Simulation summary

compound  symmetry  system  functional  remark  result
amorphous SiO2 with a monoclinic HfO2(001) overlayer  -  O vacancy (charge -1; spin moment 1 μB; 0.8 Å into the monoclinic HfO2 from the interface; nearest its centre are Hf at 1.7 Å, Hf at 1.8 Å and O at 2.5 Å) in a stack  PBEsol on HSE06 geometries  atoms' shifts narrowly missed their lab check; one small model of the interface  average initial-state O 1s BE shift due to the defect for 3 atoms 3.7 Å from its center -0.28 eV; change in initial-state Si 2p binding energy caused by the defect at one atom 3.7 Å from its centre -0.28 eV
reaction Mo((CH3)3CN)2Cl2* + O* → Mo(CH3C(CH2)(CH3)N)((CH3)3CN)Cl2* + OH* on Mo(110) precovered with 9.1 O per nm²  -  1.75 nm² cell  r2SCAN+rVV10//rev-vdW-DF2  the same calculation in rev-vdW-DF2 missed its lab check on clean surfaces' barriers; the clean surface's cell may differ in width  TS energy shift, covered minus clean surface, gas-referenced 2.35 eV
the reactant complex of the gas-phase oxidative addition Ir(Me-amd)(CO) + SiH2Cl2 → IrH(Me-amd)(SiHCl2)(CO)  -  singlet; Me-amd: N,N'-dimethylacetamidinate  PBE0-D3(BJ)//ωB97X-D3(BJ)  not checked against measurements  relative enthalpy at 298 K (vs. separated reactants) -27.5 kJ/mol
polar orthorhombic (Pca21) HfO2 with Mg on 6.25% of the cation sites and compensating vacancies on 3.12% of the O sites  -  (001) film at -2% biaxial strain, one quasi-random Hf30Mg2O62 cell, uniform polarization reversal through the tetragonal structure  GGA-PBEsol  not checked against measurements; the tetragonal structure is distorted  ferroelectric switching energy barrier 43.3 meV per formula unit; energy of the switched state referenced to the as-built state, dopants staying on the same sites 7.3 meV per formula unit; half the switched polarization along c 51.3 μC cm⁻²
fluorinated m-ZrO2(-111) at 18.0 F/nm²  -  etch step HBr(g) → Br (on 1 Zr) + H (on 1 O), with the surface's Zr-F and Zr-F formed, and O-Zr and Zr-F parted (HBr splitting its H-Br bond, starting over Zr and O), 1.33 nm² cell  HSE06-D3(BJ)//r2SCAN+rVV10  not checked against measurements; a higher saddle may lie on the way; a lower path may exist; the saddle covers only a later part of the step; the surface is metastable, as it has a lower form  E_a (from the adsorbed state) 1.04 eV; transition-state energy minus the sum of the isolated reactant energies 0.63 eV; overall reaction barrier, taken as the greatest climb from any state to one after it 1.04 eV
SiO2 etching by aqueous HF2⁻ plus NH4⁺ (cluster Si(OSiH3)(OH)F-OSiH3, Si-O bond broken)  -  3 further explicit waters, etchant at 1 mol/L, its parts already together, associative path  ωB97M-V/C-PCM//B3LYP-D4  this method missed its lab check  largest free energy barrier at 25 °C measured from the reactants or any preceding minimum 42.5 kJ/mol; log10 of the Eyring rate constant per bond (s⁻¹) at 25 °C and 1 M preassociated etchant 5.3
amorphous In-Ga-Zn oxide (In:Ga:Zn = 2:1:3)  -  Zn atom (bonded to 4 O at 1.92 to 2.03 Å), defect-free, quenched sample 7  r2SCAN with semicore states  such values missed their lab check; a learned potential made the glass  C_Q (e²qQ/h) of ⁶⁷Zn 25.2 MHz
polar orthorhombic (Pca21) HfO2 with Sc on 6.25% of the cation sites and V on 6.25% of the cation sites  -  stress-free, one quasi-random Hf28Sc2V2O64 cell, lowest unconstrained path found for polarization reversal in 32 formula units  GGA-PBEsol  not checked against measurements  ferroelectric switching energy barrier 28.2 meV per formula unit
Zr diffusion along the coincidence interface between Cu (111) and Ru (0001)  -  matched at 13:12 surface cells, rotated by 16.1°, Ru strained by -2.7% and -2.7%  RPBE  the same calculation in r2SCAN missed its lab check; an idealized interface  activation energy for migration of the Zr–vacancy pair on Cu sites along [-101] 0.86 eV; activation energy for migration of the Zr–vacancy pair on Cu sites along [1-21] 0.86 eV
cubic yttrium oxide  Ia-3, cubic  point defect Fe_Y, in its lowest form at each charge  DD-r2SCAN  not checked against measurements  relaxation volume of the defect with charge 0 -12.2 Å^3
wurtzite ZnO  P63mc  Cu on Zn's site next to Mg on Zn's site, charge +1, spin 1, about C1 symmetry, nucleus: Mg with 4 O at 1.95 to 1.97 Å, part of the defect, 3.29 Å from the atom with the most spin  DD-PBE0 on HSE06 geometries  the isotropic part lacks core polarization  isotropic part of the ²⁵Mg hyperfine tensor 0.38 MHz; ²⁵Mg axial hyperfine parameter b (A∥ = a + 2b) -0.11 MHz
isolated slab of 7 cation layers cleaved from bulk α-Al2O3 (corundum, R-3c) along the (0001) plane  -  indexed on a 4.8 × 4.8 × 13.0 Å cell, 2×2 cell, bare, doped with 1 La for Al per 78 Å² cell, dopants in the outermost cation layer  r2SCAN+rVV10  not checked against measurements  mean change on doping in the bond vectors of cation layer 1, counted from the face near the dopants 0.15 Å; mean change on doping in the bond vectors of cation layer 2, counted from the face near the dopants 0.04 Å; mean change on doping in the bond vectors of cation layer 3, counted from the face near the dopants 0.01 Å; mean change on doping in the bond vectors of cation layer 4, counted from the face near the dopants 0.01 Å; mean change on doping in the bond vectors of cation layer 5, counted from the face near the dopants 0.00 Å; mean change on doping in the bond vectors of cation layer 6, counted from the face near the dopants 0.00 Å
Al3InAs4  P-43m, cubic  point defect Sn_As, an ordered alloy  DD-RSH-CAM  this method missed its lab check on levels  no-phonon line energy for electron trapping by the defect in charge state 0 1.46 eV; lattice reorganization energy λ (e⁻ capture, initial q = 0) 0.28 eV; average phonon energy for electron capture in charge state 0 26 meV; Huang–Rhys factor S (lower bound, electron capture, q = 0) 11.0; classical CC-diagram barrier to nonradiative electron trapping by a defect of charge 0 1.23 eV; PL band maximum ħω_max for radiative capture of a CBM electron in charge state 0 1.18 eV
AlN(10-10) passivated with one NH2 group on every outermost Al and one H atom on every outermost N  -  band of the rock of CH3 bonded to Si (mixed with the antisymmetric Si-C stretch of CH3 bonded to Si; the 3rd highest in wavenumber of 3 such; one mode per cell) at the reacting site after the step N-H* + SiMe3(NMe2) → N-SiMe3* + HNMe2, 0.9 nm² cell  GGA-PBEsol  the product may have lower forms  ω_harm 636 cm⁻¹
Ta(110) with 0.8×10¹⁴ cm⁻² Br adsorbed on the terrace  -  etch step *TaBr3 + *Br → TaBr4(g) (the Ta is an adatom, and takes Br from the terrace), 1.23 nm² cell  rev-vdW-DF2//r2SCAN+rVV10  not checked against measurements; the open-shell product is less sure  net reaction energy after product desorption 5.77 eV; ΔE_des of the volatile product from its most stable adsorbed configuration located 5.30 eV
amorphous 5:1:6 indium-gallium-zinc oxide  -  O atom (bonded to 1 In and 3 Zn; 3.03 Å from the defect) at an O vacancy holding two H (charge +2; as one H on metal and a hydroxyl; the missing O was bonded to 4 Zn; nearest metals Zn at 1.9 Å, Zn at 1.9 Å, Zn at 2.0 Å, Zn at 2.0 Å and Ga at 3.6 Å)  LAK on r2SCAN geometries  such values missed their lab check; a learned potential made the glass  C_Q (e²qQ/h) of ¹⁷O 1.81 MHz
HfN (hafnium nitride)  Fm-3m, cubic  added Ru atom, having taken the site of one N, which it pushed off  r²SCAN  -  Ru Bader charge -1.43 e; μ(Ru) 0 Bohr magnetons; relaxation volume ΔV_rel 26.1 Å^3; shortest ruthenium-nitrogen distance 1.95 Å; shortest ruthenium-hafnium distance 2.36 Å
F⁻-induced Ga–N bond scission in the GaN model cluster GaCl2(H2O)-NHGa(OH)2(H2O) in water  -  3 further explicit waters, etchant at 1 mol/L, a path on which the metal first binds the new group  ωB97M-V/C-PCM//B3LYP-D4  this method missed its lab check; the metal has fewer neighbors than in many solids, so may react far more easily than its film; the metal may hold too few waters; ωB97M-V's barriers on metals are below measured ones; forms with a further bridge, which can be much lower, were left out  largest free energy barrier at 25 °C measured from the reactants or any preceding minimum 38.2 kJ/mol; log₁₀(k_TST/s⁻¹) per bond (25 °C, [etchant] = 1 M) 6.1
CH3N* on Al/Cu-terminated η2-CuAl(001), Miller indices in the b < c < a setting  -  -  rev-vdW-DF2  -  d_min(N–Al), adsorbate N to surface Al 1.88 Å; longest C-H bond length in the adsorbate 1.12 Å; C–N bond length in the adsorbate 1.45 Å
gaseous VCp  -  name: (cyclopentadienyl)vanadium  binary-encounter-Bethe (BEB) theory on G0W0 levels//ωB97X-D3(BJ)  not checked against measurements  50 eV total electron ionisation (EI) cross-section 16.1 Å²; 70 eV total electron ionisation (EI) cross-section 16.6 Å²; 100 eV total electron ionisation (EI) cross-section 16.0 Å²; 200 eV total electron ionisation (EI) cross-section 12.6 Å²; 500 eV total electron ionisation (EI) cross-section 7.47 Å²; 1000 eV total electron ionisation (EI) cross-section 4.55 Å²
SiH2I2* → SiHI2* + H* step on PtSi(011) with Si termination, axes b < a < c, and 17.7 Pt per nm² preadsorbed  -  1.58 nm² cell  harmonic transition-state theory on rev-vdW-DF2  this method missed its lab check on clean surfaces' barriers; an adsorbed state may be short-lived; it may split as it lands; the saddle is mainly another motion than the bond's breaking  log₁₀ of the forward rate constant k_f (s⁻¹) at 200 °C 12.3; log₁₀ of the forward rate constant k_f (s⁻¹) at 300 °C 12.3; log₁₀ of the forward rate constant k_f (s⁻¹) at 400 °C 12.3
amorphous 4:1:1 indium-gallium-zinc oxide  -  O atom (bonded to 2 In and 1 Ga; 2.85 Å from the defect) at an O vacancy holding one H (charge +1; as H on metal; the missing O was bonded to 3 In; nearest metals In at 2.1 Å, In at 2.2 Å, In at 2.9 Å, In at 3.7 Å and In at 3.7 Å)  LAK on r2SCAN geometries  such values missed their lab check; a learned potential made the glass  C_Q (e²qQ/h) of ¹⁷O 4.94 MHz
Si3H8 adsorbed on Si-terminated C54-TiSi2(111) precovered with 3.9 (Cp) per nm²  -  1.82 nm² cell  r2SCAN+rVV10//rev-vdW-DF2  the same calculation in rev-vdW-DF2 missed its lab check on clean surfaces; it may split as it lands; the layer has a lower arrangement that the search missed  binding energy to the surface (negative if bound) -0.46 eV
bare Ru(0001)  -  band of the C-H stretch of CH3 bonded to N (the lower in wavenumber of 2 such; 2 modes per cell) at the reacting site before the step NMe2* → MeN=CH2* + H* (earlier: NMe2 is adsorbed alone), 1.0 nm² cell  GGA-PBEsol  not checked against measurements  infrared intensity I_⊥ (per cell, field perpendicular to the surface plane) 17 km/mol
AlTi2C  P63/mmc, hexagonal  N at a vacancy trap on the Al sublattice, N next to 2 Al and 2 Ti  r²SCAN  rough, from a coarse k-mesh  relaxation volume ΔV_rel -2.9 Å^3
zinc-blende silicon carbide  -  point defect Ni_Si, 3C polytype, charge -1, spin 3/2, about Td symmetry, nucleus: Si with 4 C at 1.85 to 1.90 Å, 3.07 Å from the atom with the most spin, mean of 12 alike  DD-PBE0 on HSE06 geometries  the isotropic part lacks core polarization  isotropic HFCC of ²⁹Si -0.53 MHz; anisotropic ²⁹Si hyperfine constant b (A∥ = a + 2b) -0.41 MHz
reaction H2* → 2 H* on Al-terminated θ-CuAl2(001) precovered with 21.9 H per nm²  -  1.46 nm² cell  harmonic transition-state theory on rev-vdW-DF2  this method missed its lab check on clean surfaces' barriers; a stray imaginary mode, so a lower structure may lie near; the surface itself rearranges; the layer rearranges into a higher form than its reference, and a lower one may exist  log₁₀ of the forward rate constant k_f (s⁻¹) at 200 °C -5.0; log₁₀ of the forward rate constant k_f (s⁻¹) at 300 °C -2.6; log₁₀ of the forward rate constant k_f (s⁻¹) at 400 °C -0.9
reactant complex of the gas-phase protolysis Pt(CH3O)(CH3)2Cp + CH3OH → Pt(CH3O)2(CH3)Cp + CH4  -  singlet  PW6B95-D3(BJ)//ωB97X-D3(BJ)  not checked against measurements  relative enthalpy at 298 K (vs. separated reactants) -40.3 kJ/mol
amorphous Ga-Zn-O with Ga:Zn = 2:1  -  O atom (bonded to 2 Ga and 1 Zn; 3.78 Å from the defect) at an O vacancy with one H 2.6 Å away (charge -1; as H on metal; the missing O was bonded to 3 Ga; the metals nearest to the vacant site are Ga at 1.4 Å, Ga at 1.6 Å, Ga at 2.2 Å, Ga at 3.4 Å and Zn at 3.4 Å)  r²SCAN  not checked against measurements; a learned potential made the glass; metals trap two of the electrons; without the cell's charged background, about 0.2 eV higher per unit of positive charge; with the core hole its sign may differ  ΔE_B(O 1s, initial state) with respect to the pristine-film O average -0.37 eV; initial-state chemical shift of the O 1s XPS binding energy from the same atom's defect-free value -0.04 eV
surface-hydroxylated anatase TiO2(001) (4.7 OH_t/nm²)  -  N atom (bonded to 2 C, and to Ti of the surface) of intact adsorbed pyridine, coverage 0.78 per nm²  PBEsol ΔSCF on r2SCAN+rVV10 geometries  the real surface's full reconstruction is left out  N 1s BE (vs. E_vac of the adsorbate-free surface, one-point calibration to experiment) 405.04 eV
sinoite (disilicon dinitride oxide)  -  B_Si-P_Si associate, in its lowest form at each charge  r²SCAN  not checked against measurements  relaxation volume at charge +1, Fermi level at the top of the valence band -17.6 Å^3; relaxation volume ΔV_rel of the +1 charge state, Fermi energy at the conduction band edge -6.9 Å^3
AlSc  Pm-3m, cubic  point defect Y_Al, rich limits set by the pure elements or spontaneous vacancies, ignoring other compounds  r²SCAN  not checked against measurements  Y impurity formation energy in the Sc-rich limit, referenced to bulk Y 0.74 eV; Y impurity formation energy in the Al-rich limit, referenced to bulk Y 1.73 eV